Computed values

According to DFT-r2SCAN, PdNiSi2 (P21/m) has an electronic density of states near the Fermi level (within about 0.2 eV) of 0.305 states/eV per atom.

At the DFT-PBEsol level, the (110) surface of PtPdSi (F-43m) (6.1 Å film) shows an electronic density of states near the Fermi level (within about 0.2 eV) of 0.233 states/eV per atom.

According to DFT-PBE, the (010) surface of orthorhombic B2CoFe (Amm2, no. 38) (film thickness 7.2 Å) has an electronic density of states near the Fermi level (within about 0.2 eV) of 0.896 states/eV per atom, a near-EF spin polarization of -50.17 % and a largest single-site spin moment (m_max) of 2.139 μ_B.

At the DFT-r2SCAN level, a slab model of the (001) surface of Au2Sc (about 13 Å thick, with silver in place of the outermost gold) (remark: doubtful) shows an electronic density of states near the Fermi level (within about 0.2 eV) of 0.514 states/eV per atom.

According to DFT-PBEsol, monoclinic Al5Zn2 (C2/m, no. 12) has an electronic density of states near the Fermi level (within about 0.2 eV) of 0.379 states/eV per atom.

At the DFT (LDA) level, the (110) surface of tetragonal AgInNaY (P4mm, no. 99) (film thickness 7.7 Å) shows an electronic density of states near the Fermi level (within about 0.2 eV) of 0.757 states/eV per atom.

According to PBE+D3(BJ), a nanosheet of hexagonal SSeV (P63mc, no. 186) (layer count 2) has an electronic density of states near the Fermi level (within about 0.2 eV) of 0.343 states/eV per atom, a near-EF spin polarization of -19.74 % and a largest single-site spin moment (m_max) of 0.854 μ_B.

According to DFT-PBEsol, the (110) surface of Ti2AgCu (P4mm) (6.7 Å film) has an electronic density of states near the Fermi level (within about 0.2 eV) of 1.124 states/eV per atom.